Simulation summary

According to r2SCAN+rVV10, GeZr2S3Se3 [P3m1] (+1.5% biaxial strain in (10-10), no Poisson relaxation) has a lowest optical phonon frequency at Γ (imaginary shown as negative) of 19.31 cm-1.